## LiCuIn2S4 [I-4]
PET-OMAD-S (machine-learned potential) results
softest optical mode frequency at q = 0 (negative if unstable): 75.34 cm-1

## WS2, atomically thin sheet
revPBE results
softest optical mode frequency at q = 0 (negative if unstable): 281.9 cm-1

## fluorite-type CoSi2 [Fm-3m]
PET-OMat-S (machine-learned potential) results
softest optical mode frequency at q = 0 (negative if unstable): 319.1 cm-1

## hexagonal YSi2
PET-OMAD-S (machine-learned potential) results
softest optical mode frequency at q = 0 (negative if unstable): 174.0 cm-1

## NaAuS2 [I4_1/amd]
PET-MAD-S 1.6 (machine-learned potential) results
softest optical mode frequency at q = 0 (negative if unstable): 76.07 cm-1

## elpasolite Cs2LiLuCl6
PBEsol results
softest optical mode frequency at q = 0 (negative if unstable): 50.57 cm-1
mean electronic dielectric constant ε_∞: 3.076

## AlB2 [P6/mmm], -4.5% equibiaxial strain in (0001)
MACE-MPA-0 (machine-learned potential) results
softest optical mode frequency at q = 0 (negative if unstable): 143.6 cm-1

## TaW2O8 [Cmmm]
CHGNet 0.3.0 (machine-learned potential) results
softest optical mode frequency at q = 0 (negative if unstable): -134.4 cm-1